Calculations on an O atom (bonded to 1 In and 2 Ga; 3.51 Å from the defect) at interstitial H (charge -1; as a hydroxyl; nearest metals Ga at 2.3 Å, Ga at 2.4 Å, Ga at 3.0 Å, Ga at 3.0 Å and Ga at 3.1 Å) in InGaZnO$_{4}$ in a low-density amorphous state at 5.53 g/cm³ with r2SCAN meta-GGA (remark: such values missed their lab check; a learned potential made the glass; metals trap two of the electrons, and in HSE06 such forms are almost never as stable as charge +1; includes a lasting rearrangement of the glass) yield a NQCC C_Q for ¹⁷O of -3.55 MHz and a η$_{Q}$ of 0.81.